First-principles data

r²SCAN gives Sc5Ge2Bi2 (space group Cmce) a reflectance (450 nm) of 41 %, a reflectance (550 nm) of 44 %, a reflectance (633 nm) of 45 % and a reflectance (650 nm) of 45 %.

r²SCAN predicts that Ag5Au6Bi (space group Immm) has a reflectance (450 nm) of 57 %, a reflectance (550 nm) of 71 %, a reflectance (633 nm) of 77 % and a reflectance (650 nm) of 77 %.